In2PAs in C2/m; DFT-r2SCAN (remark: doubtful); me* 0.06 m₀
ZrSn2SSe5 in P3m1; rVV10; me* 0.43 m₀
SrMgPCl in P3m1; DFT-r2SCAN; me* 0.56 m₀
GaAlB2N4 in Amm2; DFT-r2SCAN (remark: doubtful); me* 0.49 m₀
LiCdSeCl in R3m; DFT-r2SCAN; me* 0.21 m₀
RbHI2 in I4/mcm; DFT-r2SCAN; me* 0.73 m₀
InB3N4 in P-43m; DFT-PBEsol; me* 0.93 m₀
CaPS2Br in C2/m; rev-vdW-DF2; me* 0.39 m₀